First-principles data

According to Boltzmann equation in r2SCAN, BaDyCuTe3 in Cmcm has a share of the lattice thermal conductivity that is tunnelling between modes in r2SCAN at 300 K of 10.01 %, a ratio of the best direction's lattice thermal conductivity to the worst's at 300 K by the Boltzmann equation in r2SCAN of 2.48, a lattice thermal conductivity in its worst direction at 300 K by the Boltzmann equation in r2SCAN of 0.81 W/(m K), a mean width of the phonons, as a share of their frequency, in r2SCAN at 300 K of 2.9 % and a mean lattice thermal conductivity at 300 K by the Boltzmann equation in r2SCAN of 1.30 W/(m K).
According to derived from displacements and Berry phases for the dielectric response (r2SCAN+U), CoO7Si2Sr2 in P-421m has a mean frequency of the polar vibrations of 167 cm⁻¹.
At the phonons alone in r2SCAN, at 300 K level, GaNbRh2 in I4/mmm shows a mean free path of electrons at 300 K in r2SCAN, with any correction for spin-orbit coupling of 8.4 nm and a phonon-limited resistivity at 300 K of 32.21 μΩ cm.
According to isotropic Eliashberg theory in r2SCAN, Rh7Si6Ti4 in Im-3m has a superconducting temperature by isotropic Eliashberg theory in r2SCAN, with any correction for spin-orbit coupling of 0.0 K.